With PBEsol, we obtain for Zr2RuZn2 [I4/mmm] a compression modulus of 127 GPa. Calculations on YSc3Cu4Si4 [C2/m] with PBEsol yield a compression modulus of 111 GPa. With EAM (force field), we obtain for Pt4NiAu [P4/mmm] a compression modulus of 217 GPa. With HSE06, we obtain for YTaN2 [R-3m] a compression modulus of 260 GPa. With PBEsol, we obtain for BaTiO3 [P21/m] a compression modulus of 65 GPa. When BaTiO3 (tetragonal, P4mm) is measured, the bulk modulus is 168 GPa (single crystal, 298 K, Reuss value from single-crystal elastic constants). Calculations on Hf2Al [P63/mmc] with PBEsol yield a compression modulus of 119 GPa. With PET-OMAD-S (machine-learned potential), we obtain for Ga5P2As2Sb [R3m] a compression modulus of 65 GPa. Calculations on CaSnAs2O8 [C2/m] with MACE-MPA-0 (machine-learned potential) yield a compression modulus of 59 GPa. With PET-OMat-S+D3(BJ) (machine-learned potential), we obtain for CaMg2NP [P4/mmm] a compression modulus of 87 GPa. With r²SCAN, we obtain for LaMn2O6 [P-31m] a compression modulus of 156 GPa. Calculations on Cd2Hg2S3Te [Pc] with PBEsol yield a compression modulus of 54 GPa. Calculations on chalcopyrite CuBS2 with r²SCAN yield a compression modulus of 123 GPa. Calculations on Li12Sb3As [Pm-3m] with PET-OMat-S+D3(BJ) (machine-learned potential) yield a compression modulus of 39 GPa. With rVV10, we obtain for ZrPt2Se6 [P-3m1] a compression modulus of 45 GPa. With PET-OMat-S+D3(BJ) (machine-learned potential), we obtain for BeZn3S2Te2 [Amm2] a compression modulus of 61 GPa. Calculations on CaPbMo2O8 [I-4] with PBEsol yield a compression modulus of 77 GPa. Calculations on Ca6SeS5 [P-62m] with LDA yield a compression modulus of 67 GPa. Calculations on HfCuAl [P-6m2] with SevenNet-l3i5 (machine-learned potential) yield a compression modulus of 130 GPa. Calculations on MgZn5S5Se [Cm] with PET-OMAD-S (machine-learned potential) yield a compression modulus of 69 GPa. With PBEsol, we obtain for VNb4 [C2/m] a compression modulus of 183 GPa. With PET-OMat-S (machine-learned potential), we obtain for Ga4AlP5 [Imm2] a compression modulus of 76 GPa. With PBEsol, we obtain for Ba2Cl5 [Ibam] a compression modulus of 36 GPa. With PET-OMat-S (machine-learned potential), we obtain for HfTi2Si6 [C222] a compression modulus of 135 GPa. Calculations on TaRhRu [P63/mmc] with PBEsol yield a compression modulus of 276 GPa.